GeBrF [P212121, orthorhombic] / r²SCAN+rVV10 / computed band gap: 3.6 eV